{"compound": "4H-SiC", "system": "defect pair of a Cl-for-C substitution and the O interstitial (Cl_C–O_i), 4H polytype, charge +1, on the C site with 4 Si at 1.89 Å, atom: Cl with 2 Si at 2.04 to 2.10 Å and 1 O at 2.23 Å, part of the defect", "method": "HSE06 ΔSCF on r2SCAN geometries", "remark": "such values missed their lab check, which had only other elements", "Cl 2p core-level binding energy shift relative to substitutional Cl on the C site in charge state +3 [eV]": -2.59}